DFT results

Ni₃Ta (Pm3̄n), titanium-on-tantalum substitution, 1 in 8 by DFT-r2SCAN -> ΔE_sub -0.1 eV